Cd2SnPbAs2Sb2 (space group C2) by r²SCAN -> formation enthalpy -0.1 eV/atom
Al₂NiTi (space group P4/mmm, tetragonal), neutral Ti antisite on the Al site (TiAl), 32-atom cell by PBEsol -> electronic density of states near the Fermi level (within about 0.4 eV) 0.621 states/eV per atom
BiNiSn, thin (112̄0)-oriented layer, about 8 Å thick (on the ordered crystal's own axes), with Pb for the outermost Sn by HISS -> calculated band gap 0.0 eV
Nb₂Rh₃Zn(110) surface (space group P4/mmm, tetragonal), 6.1 Å film by SevenNet-l3i5 (machine-learned potential) -> γ_surf 1.6 J/m^2
ClO₃PbV (space group Pnma, orthorhombic), neutral interstitial Pb (Pbᵢ), 48-atom cell, from the pure elements by PBEsol -> ΔEf 2.1 eV
AsCr₆N₂P (space group I4̄2m, tetragonal) by LDA (remark: doubtful: it includes the strain energy of another functional's geometry) -> formation enthalpy -0.6 eV/atom
β-MoSi₂ (space group P6₂22, hexagonal) by r²SCAN -> unit-cell edge length a 4.587 Å, lattice parameter c 6.581 Å [lab value: a = 4.605 Å (CrSi2 type (C40), high-temperature)]
Hf₂S(112̄0) surface (space group P6₃/mmc, hexagonal), 6.7 Å film by HSE06 -> calculated band gap 0.0 eV
AlCY(110) surface (space group Cmcm, orthorhombic), 16.2 Å film by HISS -> calculated band gap 0.0 eV
AuPd₂Y₂ (space group P4/mbm, tetragonal) by N12-SX (remark: doubtful) -> electronic density of states near the Fermi level (within about 0.2 eV) 0.373 states/eV per atom
Pd12CuSn3 (space group P4/mmm), Bi substituting for Sn (site 1 of 2), 1 in 6 by r²SCAN -> substitution energy 1.0 eV
Hf₅MoRu₄ (space group P4/mmm, tetragonal) by r²SCAN+SOC -> calculated band gap 0.0 eV
In₄Sn₅ (space group I4/mmm, tetragonal), neutral Sn vacancy defect (VSn) (next to 6 In and 6 Sn), 27-atom cell, In-rich by PBEsol -> ΔEf 0.5 eV
Co₂Ta₃V (space group Fmm2, orthorhombic) by MACE-MPA-0 (machine-learned potential) -> formation enthalpy -0.2 eV/atom
AgHf₂NZr (space group P2/m, monoclinic), As-for-N substitution (AsN), 1 in 6 by HSE06 -> substitution energy 4.9 eV
InLiSe₂(101̄0) surface (space group R3̄m, rhombohedral), 6.7 Å film by PBEsol -> CBM depth below vacuum 4.5 eV